Relaxed structures from a DFT study of interstitial Zn at the Ga core of the 30° Shockley partial in GaSb (F-43m)

They can include metastable forms and reference structures, such as a clean host or a free molecule. Learned potentials proposed many of the starting structures, and made any amorphous part.

The defect in the dipole's cell (Ga288Sb288Zn, charge +1), relaxed in r2SCAN:
577
Lattice="23.1983 -21.2788 1.0439 21.9976 21.2788 -0.9209 0 0 17.3492" pbc="T T T"
Sb 13.516 10.18 -0.389
Ga 16.041 11.053 -0.251
Ga 31.073 11.066 -0.314
Sb 18.604 6.637 -0.2
Sb 26.129 6.621 -0.168
Ga 21.115 7.51 -0.166
Ga 28.622 7.508 -0.226
Sb 21.085 10.167 -0.18
Sb 28.589 10.159 -0.23
Ga 23.591 11.046 -0.176
Sb 16.069 13.718 -0.22
Ga 26.091 14.59 -0.169
Ga 18.672 3.983 -0.127
Ga 26.207 3.966 -0.109
Sb 23.592 13.704 -0.137
Ga 18.592 14.592 -0.147
Sb 26.12 17.247 -0.088
Sb 18.66 17.252 -0.054
Ga 23.83 0.43 0.049
Ga 21.18 18.154 -0.03
Sb 14.017 -0.481 0.149
Ga 16.46 0.45 0.058
Ga 14.037 -3.143 0.304
Ga 29.053 -3.071 0.266
Sb 31.693 -7.497 0.432
Sb 34.218 -3.873 0.433
Ga 11.609 -6.826 0.501
Ga 34.211 -6.561 0.532
Sb 11.627 -4.213 0.508
Sb 9.078 -7.58 0.638
Ga 6.608 -3.127 0.769
Ga 36.763 -3.056 0.929
Sb 6.651 -0.449 0.932
Ga 4.215 0.485 1.045
Sb 44.597 -0.457 1.184
Ga 42.121 0.448 1.253
Sb 4.567 3.126 1.305
Sb 36.954 -0.406 1.446
Ga 7.123 3.993 1.373
Sb 7.18 6.655 1.478
Ga 37.318 4.052 1.618
Sb 37.353 6.691 1.66
Ga 9.717 7.504 1.691
Sb 12.359 3.046 1.83
Sb 34.827 3.215 1.83
Ga 32.35 7.573 1.806
Sb 32.339 10.211 1.83
Ga 12.256 11.098 1.751
Ga 14.866 3.976 1.947
Sb 14.81 6.636 1.861
Sb 29.88 6.637 1.934
Sb 17.31 10.176 1.931
Ga 27.338 11.039 1.947
Sb 10.366 -0.673 2.003
Ga 29.957 3.981 1.967
Sb 22.373 6.625 2.011
Ga 17.328 7.516 1.953
Ga 24.875 7.503 2
Sb 24.84 10.158 1.989
Ga 19.826 11.051 1.986
Sb 19.841 13.711 2.025
Sb 27.33 13.691 1.981
Ga 22.35 14.596 2.042
Sb 32.542 -0.443 2.084
Ga 27.623 0.421 2.142
Sb 19.941 3.092 2.065
Sb 27.47 3.082 2.059
Ga 22.444 3.97 2.074
Sb 22.403 17.254 2.133
Ga 24.909 18.154 2.108
Sb 25.127 -0.452 2.212
Ga 20.095 0.442 2.24
Ga 22.766 -17.263 2.349
Sb 17.608 -0.449 2.287
Ga 12.735 0.439 2.262
Sb 20.261 -18.165 2.387
Sb 22.834 -14.608 2.432
Ga 25.346 -13.721 2.441
Ga 22.832 -6.64 2.44
Sb 22.77 -3.986 2.37
Ga 17.755 -3.102 2.395
Ga 25.274 -3.105 2.371
Ga 17.849 -13.71 2.497
Sb 17.853 -11.059 2.523
Sb 25.372 -11.062 2.473
Ga 20.352 -10.176 2.475
Ga 27.888 -10.18 2.52
Sb 20.33 -7.523 2.457
Sb 27.883 -7.52 2.492
Ga 15.315 -6.66 2.537
Sb 15.273 -4.006 2.482
Sb 30.366 -3.965 2.468
Ga 32.884 -3.034 2.548
Ga 30.399 -6.624 2.574
Ga 10.336 -3.262 2.614
Sb 32.941 -11.094 2.684
Ga 12.849 -10.219 2.663
Sb 12.835 -7.577 2.694
Sb 35.476 -7.5 2.738
Ga 7.824 -6.711 2.824
Ga 34.81 0.69 2.816
Sb 7.84 -4.068 2.884
Ga 38.008 -6.655 2.981
Ga 8.111 0.456 2.992
Sb 38.065 -3.99 3.074
Ga 40.613 -3.13 3.166
Sb 3.053 -0.456 3.217
Ga 0.581 0.458 3.286
Sb 40.892 -0.474 3.408
Sb 8.431 3.072 3.528
Ga 38.431 0.411 3.558
Sb 38.535 3.098 3.741
Ga 36.111 7.556 3.85
Ga 10.998 3.887 3.922
Sb 10.994 6.577 3.892
Sb 13.516 10.18 3.948
Ga 33.599 4.153 4.012
Sb 33.591 6.765 3.975
Ga 13.514 7.501 4.003
Ga 31.089 11.062 4.021
Sb 31.188 3.081 4.142
Sb 18.597 6.63 4.139
Ga 28.63 7.52 4.106
Sb 28.595 10.172 4.106
Ga 16.039 11.059 4.088
Sb 16.06 13.726 4.121
Sb 16.15 3.09 4.159
Ga 18.665 3.974 4.213
Ga 26.208 3.967 4.218
Sb 26.138 6.625 4.166
Ga 21.109 7.508 4.172
Sb 21.085 10.166 4.156
Ga 23.592 11.049 4.161
Sb 23.603 13.708 4.198
Ga 18.584 14.595 4.197
Ga 26.106 14.597 4.167
Sb 26.157 17.257 4.246
Ga 31.306 0.398 4.276
Sb 23.714 3.088 4.252
Sb 18.642 17.254 4.296
Ga 21.16 18.152 4.314
Sb 28.821 -0.453 4.372
Sb 21.389 -0.449 4.396
Ga 16.292 0.445 4.426
Ga 23.874 0.435 4.369
Sb 23.999 -18.158 4.512
Ga 26.521 -17.257 4.524
Ga 21.509 -3.103 4.528
Sb 13.791 -0.475 4.543
Ga 19.022 -17.268 4.575
Sb 19.085 -14.611 4.649
Sb 26.596 -14.6 4.614
Ga 21.585 -13.721 4.609
Sb 21.602 -11.063 4.641
Ga 24.109 -10.18 4.638
Sb 24.092 -7.523 4.619
Ga 19.076 -6.645 4.627
Ga 26.603 -6.645 4.645
Sb 19.018 -3.991 4.561
Sb 26.548 -3.99 4.563
Ga 14.009 -3.124 4.645
Ga 29.058 -3.096 4.599
Ga 29.121 -13.72 4.68
Sb 29.158 -11.056 4.702
Ga 16.605 -10.183 4.702
Sb 16.583 -7.533 4.691
Sb 14.118 -11.089 4.796
Ga 31.684 -10.175 4.825
Sb 31.699 -7.498 4.768
Ga 11.547 -6.65 4.847
Sb 34.254 -3.89 4.775
Ga 34.223 -6.573 4.873
Sb 11.522 -3.98 4.86
Sb 9.07 -7.57 4.976
Ga 6.668 -3.141 5.1
Sb 6.916 -0.474 5.209
Ga 36.816 -3.092 5.255
Ga 4.417 0.457 5.336
Ga 34.898 0.702 5.31
Sb 44.518 -0.458 5.553
Ga 42.043 0.45 5.638
Sb 4.594 3.114 5.631
Sb 37.19 -0.473 5.728
Ga 7.137 3.985 5.692
Sb 7.191 6.649 5.803
Ga 37.347 4.068 5.93
Sb 37.365 6.703 5.999
Ga 9.723 7.502 6.022
Sb 34.873 3.219 6.103
Ga 12.257 11.094 6.091
Sb 12.32 3.028 6.187
Sb 14.798 6.619 6.203
Ga 32.35 7.573 6.176
Sb 32.338 10.21 6.181
Ga 14.846 3.952 6.292
Ga 29.935 3.982 6.298
Sb 22.375 6.625 6.346
Sb 29.877 6.638 6.268
Ga 17.319 7.506 6.291
Ga 24.876 7.502 6.333
Sb 17.307 10.168 6.265
Sb 24.839 10.157 6.325
Ga 19.824 11.045 6.321
Ga 27.336 11.035 6.286
Sb 27.324 13.686 6.325
Sb 32.721 -0.393 6.415
Sb 19.947 3.093 6.4
Sb 27.452 3.087 6.4
Ga 22.448 3.971 6.409
Sb 19.844 13.705 6.358
Ga 22.354 14.594 6.374
Ga 24.918 18.16 6.431
Ga 20.12 0.442 6.537
Ga 27.582 0.432 6.532
Sb 22.412 17.254 6.459
Sb 17.641 -0.454 6.558
Sb 25.099 -0.455 6.569
Sb 20.249 -18.163 6.73
Ga 22.756 -17.261 6.691
Sb 22.768 -3.986 6.712
Ga 17.756 -3.107 6.719
Ga 25.271 -3.107 6.711
Sb 22.83 -14.605 6.772
Ga 17.858 -13.701 6.831
Ga 25.34 -13.713 6.782
Sb 25.372 -11.055 6.811
Ga 20.355 -10.173 6.815
Sb 20.329 -7.52 6.801
Sb 27.889 -7.513 6.829
Ga 22.831 -6.64 6.782
Sb 15.275 -4.011 6.801
Sb 30.376 -3.956 6.805
Ga 12.568 0.423 6.762
Sb 17.857 -11.053 6.864
Ga 27.889 -10.174 6.859
Ga 15.32 -6.665 6.861
Ga 30.409 -6.622 6.908
Ga 32.894 -3.028 6.856
Sb 32.943 -11.097 7.02
Ga 12.848 -10.224 6.963
Sb 12.838 -7.584 6.958
Sb 35.475 -7.506 7.083
Ga 10.306 -3.257 7.139
Ga 7.817 -6.722 7.17
Ga 38.004 -6.657 7.333
Sb 7.817 -4.083 7.258
Sb 38.052 -3.992 7.443
Ga 40.594 -3.119 7.519
Sb 3.108 -0.449 7.48
Ga 7.938 0.482 7.497
Ga 0.632 0.46 7.566
Sb 10.29 -0.665 7.75
Sb 40.789 -0.456 7.802
Sb 8.393 3.094 7.884
Ga 38.309 0.476 7.962
Sb 38.516 3.138 8.092
Sb 10.983 6.583 8.234
Ga 36.107 7.569 8.186
Ga 10.976 3.898 8.272
Ga 33.629 4.032 8.311
Sb 33.618 6.682 8.308
Ga 13.509 7.499 8.342
Sb 13.518 10.176 8.285
Ga 28.622 7.505 8.446
Sb 28.589 10.157 8.443
Ga 16.042 11.05 8.425
Ga 31.074 11.062 8.36
Ga 31.383 0.475 8.543
Sb 16.169 3.088 8.495
Sb 31.171 3.121 8.479
Ga 18.672 3.983 8.547
Sb 18.603 6.637 8.475
Sb 26.128 6.623 8.505
Ga 21.114 7.51 8.508
Sb 21.085 10.167 8.494
Ga 23.591 11.046 8.499
Sb 16.071 13.715 8.456
Sb 23.592 13.704 8.537
Ga 18.593 14.592 8.528
Ga 26.091 14.591 8.506
Sb 23.706 3.084 8.593
Ga 26.199 3.969 8.564
Sb 26.12 17.247 8.587
Sb 18.662 17.252 8.621
Ga 21.182 18.154 8.646
Sb 21.339 -0.449 8.743
Sb 28.896 -0.445 8.686
Ga 16.459 0.45 8.732
Ga 23.831 0.43 8.719
Sb 24.01 -18.158 8.84
Ga 26.531 -17.26 8.85
Sb 14.017 -0.481 8.823
Ga 19.02 -17.265 8.919
Sb 26.601 -14.603 8.943
Ga 21.583 -13.72 8.95
Sb 19.004 -3.987 8.901
Sb 26.555 -3.983 8.9
Ga 21.498 -3.102 8.867
Ga 29.066 -3.094 8.937
Sb 19.082 -14.608 8.989
Ga 29.128 -13.731 9.01
Sb 21.605 -11.063 8.979
Sb 29.159 -11.065 9.038
Ga 16.594 -10.183 9.041
Ga 24.111 -10.177 8.977
Sb 16.567 -7.531 9.032
Sb 24.099 -7.521 8.956
Ga 19.063 -6.641 8.967
Ga 26.61 -6.64 8.981
Ga 14.036 -3.144 8.979
Sb 14.096 -11.062 9.135
Sb 31.692 -7.502 9.108
Sb 34.229 -3.884 9.111
Ga 31.682 -10.18 9.161
Ga 11.609 -6.827 9.175
Ga 34.212 -6.571 9.21
Sb 11.627 -4.213 9.182
Sb 9.078 -7.583 9.312
Ga 6.607 -3.127 9.444
Ga 36.774 -3.05 9.605
Sb 6.651 -0.449 9.607
Ga 4.215 0.485 9.721
Sb 44.602 -0.458 9.861
Ga 42.127 0.447 9.932
Sb 4.566 3.125 9.979
Ga 7.122 3.993 10.048
Sb 36.958 -0.405 10.086
Sb 7.18 6.654 10.153
Ga 37.321 4.058 10.298
Sb 37.356 6.695 10.336
Ga 9.716 7.502 10.366
Ga 12.257 11.091 10.426
Sb 12.359 3.046 10.505
Sb 34.833 3.231 10.497
Sb 14.81 6.635 10.536
Ga 32.356 7.567 10.481
Sb 32.339 10.206 10.504
Ga 14.866 3.975 10.622
Sb 29.881 6.639 10.607
Ga 17.328 7.515 10.629
Sb 17.311 10.175 10.607
Ga 27.338 11.04 10.62
Sb 10.366 -0.673 10.678
Sb 19.941 3.092 10.74
Sb 27.457 3.088 10.738
Ga 29.939 3.984 10.672
Sb 22.372 6.625 10.686
Ga 24.874 7.502 10.676
Sb 24.841 10.158 10.663
Ga 19.826 11.05 10.66
Sb 19.841 13.71 10.7
Sb 27.33 13.691 10.654
Ga 22.35 14.595 10.717
Sb 32.52 -0.44 10.77
Ga 27.614 0.433 10.844
Ga 22.444 3.97 10.751
Sb 22.404 17.254 10.808
Ga 24.909 18.154 10.783
Sb 25.123 -0.453 10.883
Ga 12.734 0.439 10.936
Ga 20.096 0.442 10.914
Ga 22.766 -17.263 11.024
Sb 22.77 -3.985 11.044
Ga 25.274 -3.105 11.049
Sb 17.608 -0.449 10.961
Sb 20.263 -18.166 11.062
Sb 22.835 -14.608 11.107
Ga 25.346 -13.721 11.116
Sb 25.37 -11.063 11.148
Ga 20.353 -10.175 11.149
Sb 20.33 -7.521 11.131
Ga 22.832 -6.639 11.115
Ga 17.754 -3.103 11.069
Ga 17.85 -13.706 11.172
Sb 17.854 -11.057 11.198
Ga 27.886 -10.183 11.194
Sb 27.879 -7.524 11.168
Ga 15.314 -6.661 11.211
Ga 30.395 -6.637 11.25
Sb 15.272 -4.006 11.156
Sb 30.35 -3.977 11.151
Ga 32.861 -3.058 11.203
Ga 12.848 -10.22 11.338
Ga 10.336 -3.262 11.288
Ga 34.815 0.706 11.255
Sb 32.941 -11.097 11.36
Sb 12.834 -7.578 11.368
Sb 35.479 -7.509 11.411
Ga 7.824 -6.712 11.497
Sb 7.84 -4.069 11.558
Ga 38.009 -6.658 11.657
Ga 8.111 0.456 11.667
Sb 38.066 -3.995 11.75
Ga 40.613 -3.13 11.84
Sb 3.054 -0.457 11.894
Ga 0.582 0.458 11.963
Sb 40.886 -0.474 12.081
Ga 38.417 0.392 12.2
Sb 8.431 3.071 12.202
Sb 38.534 3.084 12.414
Ga 36.11 7.557 12.524
Ga 10.999 3.886 12.597
Sb 10.994 6.577 12.567
Sb 13.517 10.179 12.625
Ga 33.608 4.157 12.656
Sb 33.59 6.769 12.659
Ga 13.515 7.5 12.678
Ga 31.089 11.063 12.693
Sb 16.15 3.091 12.834
Sb 31.188 3.1 12.83
Sb 18.597 6.63 12.814
Sb 26.138 6.624 12.842
Ga 21.109 7.507 12.847
Ga 28.629 7.523 12.781
Sb 21.086 10.165 12.831
Sb 28.594 10.174 12.778
Ga 23.593 11.048 12.836
Ga 16.039 11.058 12.763
Sb 16.06 13.725 12.797
Ga 26.106 14.596 12.841
Ga 31.263 0.42 12.928
Sb 23.714 3.088 12.929
Ga 18.665 3.973 12.889
Ga 26.208 3.967 12.91
Sb 23.603 13.708 12.873
Ga 18.584 14.593 12.871
Sb 26.157 17.256 12.92
Ga 23.875 0.435 13.047
Sb 18.642 17.252 12.969
Ga 21.159 18.151 12.989
Sb 28.797 -0.452 13.069
Sb 21.389 -0.449 13.069
Ga 16.293 0.446 13.101
Sb 23.999 -18.158 13.187
Ga 19.018 -17.271 13.248
Ga 26.521 -17.257 13.2
Sb 19.018 -3.991 13.236
Sb 26.544 -3.991 13.242
Ga 21.51 -3.103 13.204
Sb 13.791 -0.475 13.217
Sb 19.084 -14.614 13.322
Sb 26.596 -14.601 13.29
Ga 21.584 -13.722 13.284
Sb 21.601 -11.065 13.315
Ga 24.107 -10.18 13.313
Sb 24.091 -7.524 13.294
Ga 19.077 -6.645 13.302
Ga 26.601 -6.646 13.322
Ga 14.01 -3.124 13.319
Ga 29.052 -3.096 13.285
Ga 29.12 -13.721 13.355
Sb 29.157 -11.057 13.377
Ga 16.605 -10.182 13.377
Sb 16.583 -7.533 13.365
Sb 31.697 -7.499 13.445
Sb 34.246 -3.893 13.437
Sb 14.119 -11.088 13.472
Ga 31.682 -10.176 13.5
Ga 11.547 -6.649 13.521
Ga 34.221 -6.575 13.539
Sb 11.523 -3.979 13.534
Sb 9.07 -7.569 13.65
Ga 6.669 -3.141 13.775
Ga 34.856 0.668 13.756
Ga 36.808 -3.084 13.921
Sb 6.917 -0.475 13.884
Ga 4.418 0.456 14.012
Sb 44.514 -0.458 14.229
Ga 42.037 0.449 14.308
Sb 4.595 3.114 14.306
Sb 37.154 -0.46 14.38
Ga 7.138 3.985 14.367
Sb 7.191 6.649 14.478
Ga 37.33 4.047 14.597
Sb 37.359 6.687 14.67
Ga 9.723 7.503 14.696
Sb 34.855 3.18 14.765
Ga 32.343 7.585 14.849
Ga 12.256 11.098 14.765
Sb 12.32 3.028 14.861
Sb 14.798 6.619 14.878
Sb 29.873 6.646 14.943
Sb 17.307 10.168 14.941
Sb 32.337 10.219 14.856
Sb 32.708 -0.383 15.038
Ga 14.846 3.952 14.967
Ga 29.946 3.994 15.002
Sb 22.376 6.625 15.021
Ga 17.319 7.506 14.966
Ga 24.877 7.502 15.01
Sb 24.84 10.157 15
Ga 19.825 11.044 14.996
Ga 27.337 11.035 14.96
Sb 19.844 13.704 15.033
Sb 27.324 13.686 15
Ga 22.354 14.594 15.049
Sb 19.947 3.093 15.075
Sb 27.463 3.081 15.081
Ga 22.449 3.97 15.087
Sb 22.412 17.253 15.134
Ga 24.918 18.159 15.106
Sb 17.642 -0.454 15.233
Sb 25.094 -0.455 15.247
Ga 20.122 0.442 15.212
Ga 27.579 0.421 15.253
Sb 20.247 -18.165 15.403
Ga 22.755 -17.262 15.366
Sb 22.828 -14.606 15.447
Sb 22.767 -3.988 15.387
Ga 17.757 -3.106 15.393
Ga 25.269 -3.106 15.392
Ga 12.568 0.423 15.437
Ga 17.851 -13.71 15.504
Ga 25.339 -13.713 15.456
Sb 17.854 -11.059 15.538
Sb 25.371 -11.055 15.486
Ga 20.352 -10.177 15.49
Ga 27.889 -10.173 15.534
Sb 20.327 -7.523 15.475
Sb 27.889 -7.512 15.505
Ga 15.321 -6.663 15.536
Ga 22.828 -6.642 15.457
Sb 15.276 -4.01 15.475
Sb 30.373 -3.946 15.489
Ga 32.892 -3.011 15.509
Ga 12.849 -10.221 15.637
Sb 12.839 -7.581 15.632
Ga 30.408 -6.612 15.583
Sb 32.943 -11.096 15.695
Sb 35.472 -7.502 15.754
Ga 7.818 -6.722 15.844
Ga 10.307 -3.257 15.813
Sb 7.817 -4.083 15.933
Ga 38.001 -6.653 16.006
Sb 38.045 -3.986 16.113
Ga 40.59 -3.125 16.19
Sb 3.107 -0.449 16.154
Ga 0.631 0.459 16.24
Ga 7.939 0.482 16.172
Sb 10.29 -0.665 16.425
Sb 40.782 -0.462 16.472
Ga 38.3 0.469 16.629
Sb 8.393 3.094 16.559
Sb 38.508 3.132 16.762
Ga 10.977 3.898 16.946
Sb 10.984 6.584 16.909
Ga 36.12 7.579 16.857
Ga 33.592 4.075 16.984
Sb 33.627 6.715 16.98
Ga 13.509 7.502 17.016
Ga 34.641 0.873 17.056
Sb 31.179 3.083 17.146
Zn 31.395 0.47 17.203
Sb 16.169 3.088 17.17
Sb 23.71 3.084 17.269
Sb 21.339 -0.449 17.42
Sb 28.941 -0.434 17.368
Sb 24.01 -18.158 17.515
Ga 26.531 -17.259 17.524
Ga 21.499 -3.101 17.542
Ga 19.017 -17.269 17.593
Sb 26.602 -14.603 17.617
Ga 21.58 -13.723 17.624
Sb 24.096 -7.525 17.63
Ga 19.064 -6.64 17.641
Sb 19.004 -3.985 17.576
Sb 26.554 -3.989 17.576
Sb 19.077 -14.612 17.663
Ga 29.128 -13.73 17.685
Sb 21.602 -11.066 17.653
Sb 29.159 -11.063 17.712
Ga 16.598 -10.179 17.715
Ga 24.108 -10.181 17.652
Sb 16.569 -7.528 17.706
Ga 26.605 -6.643 17.657
Sb 14.101 -11.054 17.808
Ga 31.683 -10.175 17.835
